Crystal, Symmetry, System, Method, Remark, Result
rhombohedral CdHgTe2, R3m, "neutral point defect V_Hg, mercury chemical potential at its upper limit", r2SCAN+rVV10, -, unrelaxed formation energy 2.00 eV; change of net moment 0.0 μB
hexagonal LuO19Ta7, P-6c2, "neutral point defect V_O, 4h site at (1/3, 2/3, 0.17), O-rich conditions", r²SCAN, -, unrelaxed formation energy 5.53 eV; change of net moment 0.0 μB
pseudowollastonite-type GeO3Sr, C2/c, "neutral point defect V_Ge, 4e site (0, 0.84, 0.25), under Ge-rich conditions", r²SCAN, -, unrelaxed formation energy 11.71 eV; change of net moment 2 μB
V3SiC, Cmcm, "neutral V vacancy, site 4c at 0 0.05 0.25, V-rich", r²SCAN, -, unrelaxed formation energy 3.52 eV; change of net moment 0.0 μB
anti-post-perovskite NPV3, -, "neutral point defect v_N, nitrogen chemical potential at its upper limit", r²SCAN, -, unrelaxed formation energy 2.81 eV
tetragonal CaSi2Zn2, I4/mmm, "neutral point defect V_Si, silicon chemical potential at its upper limit", r²SCAN, -, unrelaxed formation energy 1.03 eV
orthorhombic BiCuO3, Pnma, "neutral point defect V_Cu, copper chemical potential at its upper limit", r²SCAN, -, unrelaxed formation energy 5.62 eV; change of net moment 1 μB
hexagonal N2SSc4Zn, P-6m2, "neutral point defect V_Sc, 2g site at (0, 0, 0.36), under Sc-rich conditions", r²SCAN, -, unrelaxed formation energy 4.38 eV; change of net moment 0.0 μB
tetragonal InPPt5, P4/mmm, "neutral point defect V_P, phosphorus chemical potential at its upper limit", r²SCAN, -, unrelaxed formation energy 3.30 eV; change of net moment 0.0 μB
tetragonal BFe5Si2, I4/mcm, "neutral point defect V_Si, silicon chemical potential at its upper limit", r²SCAN, ends as Fe on Si's site beside a vacancy of Fe, unrelaxed formation energy 2.60 eV; change of net moment 1.7 μB
orthorhombic Ba2BiFeSe5, Pnma, "neutral point defect V_Se, under selenium-rich conditions, 8d position at fractional coordinates 0.06, 0.54, 0.69", r2SCAN+rVV10, -, unrelaxed formation energy 2.53 eV; change of net moment 2 μB
monoclinic Cu5Pt2, C2/m, "neutral point defect V_Cu, 4i site at (0.42, 0, 0.3), Cu-rich conditions", r²SCAN, -, unrelaxed formation energy 1.28 eV; change of net moment 0.0 μB
triclinic B6O16Si2Sr3, P-1, "neutral point defect V_O, 2i site at (0.29, 0.98, 0.68), O-rich conditions", r²SCAN, -, unrelaxed formation energy 6.69 eV; change of net moment 0.0 μB
Hf2CuSi4, Cmcm, "neutral Si vacancy, site 4c at 0 0.48 0.25, Si-rich", r²SCAN, -, unrelaxed formation energy 1.47 eV; change of net moment 0.0 μB
tetragonal Ag2CuPS4, I-4, "neutral point defect V_S, sulfur chemical potential at its upper limit", r²SCAN, -, unrelaxed formation energy 2.34 eV; change of net moment 0.0 μB
monoclinic LaO6Y3, C2, "neutral point defect V_O, O-rich growth conditions, 4c site at fractional coordinates (0.15, 0.63, 0.53)", r²SCAN, -, unrelaxed formation energy 7.02 eV; change of net moment 0.0 μB
W3MoSe8, P-6m2, "neutral W vacancy, site 2h at 1/3 2/3 0.25, W-rich", r2SCAN+rVV10, -, unrelaxed formation energy 5.61 eV
cubic HfMn, Fd-3m, "neutral point defect V_Mn, Mn-rich growth conditions, 16c site at fractional coordinates (0, 0, 0)", r²SCAN, -, unrelaxed formation energy 2.38 eV; change of net moment -2.6 μB
orthorhombic CuO4V, Imma, "neutral point defect v_O, 8i site at (0.24, 0.25, 0.58), O-rich conditions", r2SCAN+rVV10, -, unrelaxed formation energy 3.24 eV; change of net moment 2 μB
hexagonal HfMn6Sn6, P6/mmm, "neutral point defect V_Sn, Wyckoff 2d, x = 1/3, y = 2/3, z = 0.5, tin-rich growth", r²SCAN, -, unrelaxed formation energy 1.67 eV; change of net moment 2.6 μB
Ba2Ir3O9, I23, "neutral Ba vacancy, Ba-rich", r²SCAN, -, unrelaxed formation energy 7.86 eV; change of net moment 1.3 μB
X2-O5SiY2, -, "neutral point defect V_O, Wyckoff site 8f, x = 0.2, y = 0.15, z = 0.68, O-rich chemical potential", r²SCAN, -, unrelaxed formation energy 6.56 eV; change of net moment 0.0 μB
tetragonal AgIn3P2Se2, P-4m2, "neutral point defect V_Ag, silver chemical potential at its upper limit", r2SCAN+rVV10, -, unrelaxed formation energy 0.92 eV
tetragonal CdMg14O16Zn, P4/mmm, "neutral point defect V_Cd, cadmium chemical potential at its upper limit", r²SCAN, -, unrelaxed formation energy 4.40 eV
Ca2Co12P7, P-6, "neutral P vacancy, site 1e at 2/3 1/3 0, P-rich", r²SCAN, -, unrelaxed formation energy 3.61 eV; change of net moment 1.3 μB
monoclinic P3SSc6Se2, C2/m, "neutral point defect V_Se, selenium chemical potential at its upper limit", r²SCAN, -, unrelaxed formation energy 4.22 eV; change of net moment 0.0 μB
CaGeO3 perovskite, Pnma, "neutral point defect V_O, O-rich growth conditions, 4c site at fractional coordinates (0.49, 0.25, 0.57)", r²SCAN, -, unrelaxed formation energy 5.13 eV; change of net moment 0.0 μB
tetragonal B2La3N3Ni2, I4/mmm, "neutral point defect V_N, 2b site (0, 0, 0.5), under N-rich conditions", r²SCAN, -, unrelaxed formation energy 3.43 eV
hexagonal Al7C3N3, P6_3mc, "neutral point defect V_N, N-rich growth, 2b site at fractional coordinates 1/3, 2/3, 0.98", r²SCAN, -, unrelaxed formation energy 5.03 eV
BaBi3, Pm-3m, "neutral Ba vacancy, Ba-rich", r2SCAN+rVV10, -, unrelaxed formation energy 3.81 eV
monoclinic AsS5Sc6, C2/m, "neutral point defect V_Sc, Wyckoff 8j, x = 0.25, y = 0.33, z = 0.75, scandium-rich growth", r²SCAN, -, unrelaxed formation energy 1.35 eV; change of net moment 0.0 μB
tetragonal BO4Ta, I4_1/amd, "neutral point defect V_B, boron chemical potential at its upper limit", r²SCAN, -, unrelaxed formation energy 12.29 eV; change of net moment 1 μB